compound & system & functional & remark & result \\
\hline
otherwise H-passivated 4H-SiC(000-1) surface with bilayer-high steps & reaction SiH2(g) → SiH2* (addition to dangling bonds; the Si atom bridges the two sites) at two neighbouring atoms of a step's edge (bare Si and bare Si), cell cross-section 2.62 nm² parallel to the surface & ωB97M-V//r2SCAN+rVV10 & r2SCAN+rVV10 missed its lab check on barriers; a spin crossing wasn't calculated; the saddle may be that of another motion & activation barrier relative to the adsorbed state 0.03 eV; activation energy for the back reaction 1.83 eV \\
bare Mo(110) & reaction Si(OH)(OtBu)3 → Si(OH)(OtBu)2* + OtBu* (Si(OH)(OtBu)3 = tris(tert-butoxy)(hydroxy)silane), 1.12 nm² cell & optB88-vdW//r2SCAN+rVV10 & r2SCAN+rVV10 missed its lab check on barriers; crowded by its periodic images; the adsorbed molecule has a nearly broken bond & activation energy from the adsorbed state 0.18 eV \\
β-Si$_{3}$N$_{4}$(0001) with 6.0 OH/nm² and 6.0 NH/nm² & reaction Mo(CO)6 → Mo(CO)5* + CO, cell footprint 1.50 nm² & rev-vdW-DF2//r2SCAN+rVV10 & r2SCAN+rVV10 missed its lab check on barriers; the slab has a lower form & activation energy from the adsorbed state 1.50 eV; energy of the transition state with respect to the separated reactants 1.01 eV \\
hydroxylated wurtzite ZnO(0001) (5.6 bridging OH nm⁻²) & reaction O-H* + Sn(OMe)4 → O-Sn(OMe)3* + MeOH (first ligand exchange), cell cross-section 1.08 nm² parallel to the surface & r2SCAN+rVV10 & this method missed its lab check on barriers; other bonds change too; the polar slab has an unscreened field & activation barrier relative to the adsorbed state 0.70 eV; overall barrier height, largest energy difference between any state and a later, higher one, counting desorption 1.38 eV \\
bare (111)B face of GaAs reconstructed with 2×2 periodicity & reaction PH3(g) → PH2* + H* (dissociative adsorption) at two atoms of one trimer (bare As and bare As), cell cross-section 1.66 nm² parallel to the surface & RPBE//r2SCAN+rVV10 & r2SCAN+rVV10 missed its lab check on barriers & activation barrier relative to the adsorbed state 1.59 eV; E$_{TS}$ − E(separated reactants) 1.78 eV; activation energy for the back reaction 1.25 eV; overall energy barrier (largest rise from any state to a later one) 1.78 eV \\
amorphous InGaZnO$_{4}$ surface with an OH density of 6.9 nm⁻² & reaction O-WF5* + H2O → O-WF4(OH)* + HF (co-reactant's ligand exchange; following O-H* + WF6 → O-WF5* + HF; the grafted W is bonded to one O and one OH of the surface), cell cross-section 1.16 nm² parallel to the surface & ωB97M-V//r2SCAN+rVV10 & r2SCAN+rVV10 missed its lab check on barriers; one patch of a glass that a learned potential made & activation barrier relative to the adsorbed state 1.20 eV; E$_{TS}$ − E(separated reactants) 0.27 eV; reverse activation barrier measured from the adsorbed final state 0.74 eV \\
OH-terminated amorphous SiO$_{2}$ (4.1 OH nm⁻²) & etch step (*O)2SiF2 + H2O(g) + H2O(g) → (*O)SiF2(OH) + *OH + H2O(g) (H2O breaking the Si-O back bond, with a second H2O as the proton's relay; once the site has reacted with 1 HF), at the Si atom initially bonded to two F (1.57, 1.58 Å) and two O (1.60, 1.61 Å), 1.61 Å bond cleaved, 1.45 nm² surface cell & HSE06-D3(BJ)//r2SCAN+rVV10 with a ωB97M-V cluster correction & r2SCAN+rVV10 missed its lab check on barriers; one patch of a glass that a learned potential made; one site of one small amorphous model; the surface is metastable, as it has a lower form & activation barrier relative to the adsorbed reactants 1.03 eV; energy of the transition state with respect to the infinitely separated reactants -0.34 eV; overall activation barrier including desorption (largest uphill energy difference from any state to a later one) 1.03 eV \\
Si(100)-2×1:H, with a single H on every dimer atom & reaction Si-H* + Ru(cymene)(chd) → Si-Ru(chd)(cymene·H)* (Ru(cymene)(chd) = (1,3-cyclohexadiene)(p-cymene)ruthenium), cell footprint 1.18 nm² & rev-vdW-DF2//r2SCAN+rVV10 & r2SCAN+rVV10 missed its lab check on barriers; a higher saddle may lie on the way; a lower path may exist; crowded by its periodic images & activation energy from the adsorbed state 1.09 eV \\
bare Ru(0001) slab & reaction OctPO3H2 → C8H18O3P* + H* (by C-H scission; OctPO3H2 = octylphosphonic acid), cell footprint 1.57 nm² & r2SCAN+rVV10 & this method missed its lab check on barriers; crowded by its periodic images & activation energy from the adsorbed state 0.59 eV; energy of the transition state with respect to the separated reactants -1.74 eV \\
Ge(100)-(2×1), with one Cl on each dimer atom & etch step (*Ge)2(*GeCl)GeCl + H2O(g) + H2O(g) → (*Ge)2(*GeCl)Ge(OH) + HCl(g) + H2O(g) (H2O replacing Cl, with a second H2O as the proton's relay), 1.28 nm² cell & rev-vdW-DF2//r2SCAN+rVV10 & r2SCAN+rVV10 missed its lab check on barriers; a higher saddle may lie on the way; a lower path may exist; the saddle may be that of another motion & activation barrier relative to the adsorbed reactants 0.91 eV; energy of the transition state with respect to the infinitely separated reactants -0.08 eV; backward barrier from a reaction intermediate 0.14 eV; overall activation barrier including desorption (largest uphill energy difference from any state to a later one) 1.52 eV \\
surface product of (t-BuN)2Mo(NMe2)2 + O-H* → O-Mo(N-t-Bu)2(NMe2)* + NHMe2 on a-Al$_{2}$O$_{3}$ with 7.2 OH sites per square nanometer & reaction Mo(NtBu)2(NMe2)* + H2 → MoH(NtBu)(NHtBu)(NMe2)*, cell footprint 2.22 nm² & rev-vdW-DF2//r2SCAN+rVV10 & not checked against measurements; one patch of a glass that a learned potential made; the precursor's own reaction is doubtful; the slab has a lower form & activation energy from the adsorbed state 1.63 eV; energy of the transition state with respect to the separated reactants 1.55 eV; final-state energy with products adsorbed, relative to reactants at infinite separation -0.01 eV \\
bare TiN(100) & reaction C6H6N* + H2O → aniline + OH* at a full inhibitor layer of aniline (bound by aniline → C6H6N* + ½ H2; 4.5 per nm²), 1.78 nm² cell & optB88-vdW//r2SCAN+rVV10 & r2SCAN+rVV10 missed its lab check on layers' densities and losses & activation energy from the adsorbed state 0.16 eV; energy of the transition state with respect to the separated reactants -1.00 eV; final-state energy with products adsorbed, relative to reactants at infinite separation -1.30 eV; overall energy change of reaction from isolated reactants to isolated products 0.52 eV; reaction energy from the separated reactants to the separated products, with the surface annealed 0.26 eV; desorption energy of the gaseous by-product 1.82 eV \\
clean m-HfO$_{2}$(-111) & ligand transfer O* + BF3 → O-BF2* + F*, which hands F to a top Hf atom (originally bonded to 6 O), simulation cell with a 1.31 nm² cross-section parallel to the surface & rev-vdW-DF2//r2SCAN+rVV10 & not checked against measurements; a higher saddle may lie on the way; the saddle covers only a later part of the step & activation barrier relative to the adsorbed state 0.38 eV; E$_{TS}$ − E$_{separated}$ reactants -1.76 eV \\
chlorine-passivated Si$_{0.5}$Ge$_{0.5}$(100)-2×1 surface with a single Cl bonded to every dimer atom & etch step (*Ge)(*Si)GeCl2 + HCl(g) → (*Si)GeCl3 + *GeH (HCl breaking the Ge-Ge back bond; once the site has reacted with 1 Cl2), at the Ge that starts bonded to Cl at 2.18, Cl at 2.27, Si at 2.44 and Ge at 2.52 Å, whose 2.52 Å bond breaks, 1.22 nm² cell & r2SCAN+rVV10 & this method missed its lab check on barriers; includes the strain of a crowded layer; one random arrangement of the alloy & activation barrier relative to the adsorbed reactants 1.49 eV; energy of the transition state with respect to the infinitely separated reactants 1.32 eV; energy barrier for the reverse reaction 1.69 eV; overall energy barrier (largest rise from any state to a later one) 1.49 eV \\
fluorinated β-Ga$_{2}$O$_{3}$(010) with 11.6 F/nm² & ligand transfer F* + Hhfac → hfac* + HF, which hands hfac to a top Ga atom (originally bonded to 3 F and 2 O), simulation cell with a 1.37 nm² cross-section parallel to the surface & ωB97M-V//r2SCAN+rVV10 & r2SCAN+rVV10 missed its lab check on barriers; a lower path may exist; the surface is metastable, as it has a lower form & activation barrier relative to the adsorbed state 0.75 eV; E$_{TS}$ − E$_{separated}$ reactants -0.68 eV; reverse reaction barrier with the products still adsorbed 0.67 eV; maximum energy climb along the path through desorption, from any state to a later one 0.86 eV \\
β-ZrF$_{4}$(100) + 1 ZrF$_{4}$ unit & ligand transfer F* + Hacac → acac* + HF, which hands acac to the added Zr atom (originally bonded to 6 F), simulation cell with a 1.54 nm² cross-section parallel to the surface & rev-vdW-DF2//r2SCAN+rVV10 & r2SCAN+rVV10 missed its lab check on barriers; a higher saddle may lie on the way; a lower path may exist; a surface atom is also pulled from its site; the barrier may be largely the molecule's release from another site; the saddle may be that of another motion & activation barrier relative to the adsorbed state 0.44 eV; E$_{TS}$ − E$_{separated}$ reactants -0.85 eV; reverse reaction barrier with the products still adsorbed 0.34 eV; maximum energy climb along the path through desorption, from any state to a later one 0.70 eV \\